Formula, Symmetry, System, Method, Remark, Result
LaIrSiN, P4/nmm, "Sb(Si), on 1 of 8 sublattice sites", BEEF-vdW, -, density of states N(E) averaged over approximately EF ± 0.4 eV 0.329 states/eV per atom
Be2ZnCd2SSe4, Cm, -, HSEsol, doubtful: it includes the strain energy of another functional's geometry, excess enthalpy over a mechanical mixture of Imm2 Be2Cd3SSe4 and Imm2 Be2Zn3SSe4 5.644 meV/atom
V6Ge2P, P31m, "O(i)^0, 27-atom supercell, referenced to the pure elements", HSE06, doubtful: it includes the strain energy of another functional's geometry, formation energy E_f -2.2 eV
MgZn3W4O16, P2, "neutral Mg interstitial, 24-atom cell, from the pure elements", PBEsol, doubtful, formation energy E_f 0.3 eV
Sc3ZrN4, Cmmm, "O substituting for N (next to 4 Sc and 2 Zr), 1 in 16", MACE-MPA-0 (machine-learned potential), -, substitution energy -2.3 eV
In2S2Se, I41md, -, HSE06, -, theoretical max. energy gap near EF 2.709 eV; theoretical HOMO-LUMO gap 2.709 eV
Ir5Ge7, I4mm, "neutral Ge-on-Ir antisite (10-fold site), 36-atom cell, Ge-rich", SG4, doubtful: it includes the strain energy of another functional's geometry, formation energy E_f 0.1 eV
Mg4Ag5Zn, P4/mmm, "(110) surface, 6.9 Å film", HSE06, -, work function Φ 4.1 eV